First-principles data

Formula; Space group; Functional; E_f [eV/atom]
PtZr5; Cmmm; r2SCAN meta-GGA; -0.3
NpK2I4Cl2; C2/m; r²SCAN+U; -1.7
LaCoSi2; Cmcm; r2SCAN meta-GGA; -0.7
Pd3BaSb2; C2/m; r2SCAN meta-GGA; -0.7